formula, space group, system, method, remark, top optical phonon [cm⁻¹]
MgAu5As, P4/mmm, on the lattice of MgPt5As, r2SCAN, without LO-TO splitting, 296